Task: estimate the PBEsol on r2SCAN geometries result for interstitial O (1.7 Å into the amorphous HfO2 from the electrode's outer plane; nearest its centre are O at 0.0 Å, Ti at 1.9 Å and Hf at 2.0 Å) in a stack of metal-insulator-metal stack (amorphous HfO₂, TiN(001) electrodes) (remark: atoms' shifts narrowly missed their lab check; one small model of the interface; the stack has a lower, rebuilt form; includes a wider rearrangement of the stack; atoms move off their sites).
Answer: initial-state Ti 2p binding-energy shift caused by the defect (one atom 1.9 Å from the defect's centre) -0.04 eV, initial-state Hf 4f binding-energy shift caused by the defect (one atom 2.0 Å from the defect's centre, the lower in value of 2 sorts there) 0.19 eV, initial-state Hf 4f binding-energy shift caused by the defect (one atom 2.0 Å from the defect's centre, the higher in value of 2 sorts there) 0.55 eV, initial-state O 1s binding-energy shift caused by the defect (one atom 2.3 Å from the defect's centre) -0.74 eV, initial-state N 1s binding-energy shift caused by the defect (one atom 2.6 Å from the defect's centre) -0.16 eV and initial-state N 1s binding-energy shift caused by the defect (one atom 2.7 Å from the defect's centre) -0.40 eV